Calculated properties

Crystal  Symmetry  Functional  Remark  Result  lab value
PbSnTe2  R-3m  r²SCAN+rVV10  -  Pugh's ratio B/G 1.53; longitudinal sound velocity 3.41 km s⁻¹; transverse wave speed c$_{T}$ 2.01 km s⁻¹; mean acoustic wave velocity 2.23 km s⁻¹; Debye temp. 207 K; theoretical minimum κ$_{L}$ 0.40 W/mK  Pb0.50Sn0.50Te (alloy, NaCl structure, Fm-3m): Debye temperature 181.7 K (from elastic constants, from room-temperature elastic constants)
ScMg2ZrCu2Au2  P-4m2  r²SCAN  -  modulus of rigidity 38.0 GPa; modulus of elasticity 102 GPa; transverse contraction ratio 0.34; ρ 8.44 g/cm^3; bulk modulus 106 GPa; A^U 0.99  -
CsEr6CI12  R-3  r²SCAN+rVV10  -  hole effective mass in the ab plane 6.2 m0; effective hole mass along the crystallographic c axis 16 m0  -
HfIrPdZn  F-43m  r²SCAN  -  DOS at the Fermi level 0.46 per eV per atom  -
Ta$_{4}$RhPt$_{3}$  C2/m  r²SCAN  -  volume per atom 16.0 A^3/atom  -
CaYBi  I4/mmm  r²SCAN+rVV10  -  reflectance at 450 nm 41 %; reflectance at 550 nm 37 %; reflectance at 633 nm 31 %; reflectance at 650 nm 31 %  -
BaMnSi$_{3}$O$_{9}$  P$\bar{6}$c2  r²SCAN+U  -  Pugh's ratio B/G 1.92; longitudinal sound velocity 7.56 km s⁻¹; transverse wave speed c$_{T}$ 4.19 km s⁻¹; mean acoustic wave velocity 4.67 km s⁻¹; Debye temp. 592 K; theoretical minimum κ$_{L}$ 1.6 W/mK  -
KNa$_{11}$  P6/mmm  r²SCAN  -  mean Bader effective charge Q$_{B}$ of K 0.55 e; mean Bader effective charge Q$_{B}$ of Na -0.05 e  -
C16H18  C2/c  r²SCAN+rVV10 shifted to the HSE06 gap  -  refractive index n (λ → ∞) 1.75; high-frequency dielectric constant 3.06; index of refraction at 589 nm 1.78; Δn (long-wavelength limit) 0.101; birefringence (λ = 589 nm) 0.114; Abbe's number 32  -
OsAsTe  P2$_{1}$/c  r²SCAN  -  volume per atom 20.1 A^3/atom  -
HfPd  Pm-3m  r²SCAN  -  mean atoms-in-molecules (AIM) basin volume for Hf 14.2 Å3; mean atoms-in-molecules (AIM) basin volume for Pd 22.0 Å3  -
CaGeSeO$_{6}$  P$\bar{3}$1c  r²SCAN  -  first-order pressure coefficient of the electronic gap 50.7 meV/GPa; calculated volumetric deformation potential of the energy gap -5.97 eV; calculated direct-gap volume deformation potential a$_{V}$ -6.04 eV; bulk modulus 118 GPa  -
ScZrFe2  Fm-3m  r²SCAN  With all its spins parallel, the crystal lies 5.4 meV per spin above this order in r2SCAN, which is far more than in the model. So its spins don't follow the model, and none of these values can be relied on  Weiss constant θ 1260 K  -
Eu2OI2  Ibam  r²SCAN+rVV10  -  bulk modulus K 32 GPa  -
KBaOsO$_{4}$  I4mm  r²SCAN  -  electron DOS effective mass 3.3 m0; effective density of states for electrons at room temperature 1.5e+20 cm⁻³; CB1–CB2 separation within the CBM spin channel 0.37 eV; hole effective mass 4.0 m0; m*$_{DOS}$,h 6.8 m0; N$_{V}$ (300 K) 4.4e+20 cm⁻³  -
Pb$_{2}$BiAlS$_{5}$  Cmc2$_{1}$  r²SCAN  -  electric field gradient V$_{zz}$ at Bi -5.11 ×10²¹ V/m²; (V$_{xx}$ − V$_{yy}$)/V$_{zz}$ at the Bi site 0.97; magnitude of the Bi quadrupole coupling constant 52.2 MHz; highest nuclear quadrupole resonance frequency of bismuth 7.99 MHz; electric field gradient V$_{zz}$ at Al -1.37 ×10²¹ V/m²; (V$_{xx}$ − V$_{yy}$)/V$_{zz}$ at the Al site 0.37  -
Ca$_{4}$Mg$_{3}$  P6/mmm  r²SCAN  -  smallest magnesium–magnesium separation d$_{min}$ 3.18 Å; smallest calcium–calcium separation d$_{min}$ 3.30 Å  -
C$_{3}$H$_{10}$N$_{2}$TeZn  Pbcm  r²SCAN+rVV10  -  magnitude of the Zn quadrupole coupling constant 6.83 MHz; highest nuclear quadrupole resonance frequency of zinc 1.98 MHz; electric field gradient V$_{zz}$ at Te -17.6 ×10²¹ V/m²; (V$_{xx}$ − V$_{yy}$)/V$_{zz}$ at the Te site 0.71  -
Yb$_{2}$MgS$_{4}$ thiospinel  -  r²SCAN  -  ρ 4.96 g/cm^3  -
CaPt(BO$_{3}$)$_{2}$  R$\bar{3}$  HSE06  -  calculated VBM–CBM gap 4.08 eV  -
Ta$_{5}$GaSi$_{2}$  I4/mcm  r²SCAN  -  DOS at the Fermi level (SOC included) 0.15 per eV per atom  -
PdGe$_{14}$Si$_{17}$  Pm  r²SCAN  -  shortest Pd–Si bond length 2.31 Å; smallest silicon–silicon separation d$_{min}$ 2.35 Å; shortest Ge–Si bond length 2.38 Å  -
MnFe2AuN  P4/mmm  r²SCAN  -  elastic tensor component C$_{11}$ 313 GPa; elastic tensor component C$_{12}$ 173 GPa; elastic tensor component C$_{13}$ 103 GPa; elastic tensor component C$_{33}$ 295 GPa; elastic tensor component C$_{44}$ 29.3 GPa; elastic tensor component C$_{66}$ 87.6 GPa  -
ordered Sr$_{0.5}$Ca$_{0.5}$Ag  Amm2  r²SCAN  -  magnitude of the Ca quadrupole coupling constant 0.674 MHz; highest nuclear quadrupole resonance frequency of calcium 0.140 MHz  -